According to HSE06 on r2SCAN geometries, an O atom (bonded to 2 In and 1 Ga at 1.86 to 2.14 Å) in amorphous InGaZnO4 of low density (4.75 g/cm³) (defect-free, quenched sample 7) (remark: such values missed their lab check; a learned potential made the glass) has a ¹⁷O QCC (C_Q) of 4.83 MHz.

According to HSE06 on r2SCAN geometries, an O atom (bonded to 2 In and 2 Zn; 2.43 Å from the defect) at an O vacancy holding two H (charge 0; as two H on metals; the missing O was bonded to 2 In and 2 Zn; nearest metals Zn at 2.0 Å, In at 2.1 Å, In at 2.2 Å, Zn at 2.5 Å and Zn at 3.4 Å) in amorphous In-Ga-Zn oxide (In:Ga:Zn = 2:1:1) (remark: such values missed their lab check; a learned potential made the glass) has a ¹⁷O QCC (C_Q) of -2.44 MHz.